Q: What does HSE06@PBE give for KTlCl₂ [P4/mmm]?
A: The calculated band gap is 3.6 eV.